DFT results

When LaMnInO<sub>5</sub> (Pbam) is calculated with r2SCAN+U (remark: the magnetic order is undecided), the net spin moment is 0.4 μB per atom. We ran r2SCANh on Bi<sub>4</sub>O<sub>7</sub> (P-1) and found that its net spin moment is 0.0 μB per atom. When BiZrO<sub>4</sub> (P-1) is calculated with r2SCANh, the net spin moment is 0.0 μB per atom. When NdRbTe4 (No. 125) is calculated with r2SCAN meta-GGA (remark: 4f moments left out), the net spin moment is 0.0 μB per atom. When LiSmMo<sub>2</sub>O<sub>8</sub> (P2/c) is calculated with HSE06 hybrid DFT (remark: 4f moments left out), the net spin moment is 0.0 μB per atom. When zircon-type ScVO<sub>4</sub> is calculated with HSE06+D3, the net spin moment is 0.0 μB per atom. We ran r2SCAN meta-GGA on In<sub>3</sub>S<sub>4</sub> (Fd-3m) and found that its net spin moment is 0.0 μB per atom. When Ta<sub>2</sub>Os<sub>6</sub>B (Fm-3m) is calculated with r2SCAN meta-GGA, the net spin moment is 0.0 μB per atom. We ran r2SCAN+rVV10 on ZnAuGaSe<sub>3</sub> (Cm) and found that its net spin moment is 0.0 μB per atom. When Ag<sub>2</sub>GeTe<sub>3</sub> (Cc) is calculated with r2SCAN meta-GGA, the net spin moment is 0.0 μB per atom. We ran r2SCAN meta-GGA on Y4PtCu3 (Pmm2) and found that its net spin moment is 0.0 μB per atom. When PrGaTe2 (Cmcm) is calculated with r2SCAN+rVV10 (remark: 4f moments left out), the net spin moment is 0.0 μB per atom.